DFT-r2SCAN gives rhombohedral YLaAl2O6 (space group #148) a harmonic mean of the directional hole effective masses of 1.560 mₑ.
DFT-r2SCAN gives rhombohedral In5Al2P4As3 (space group #160) a harmonic mean of the directional hole effective masses of 0.203 mₑ.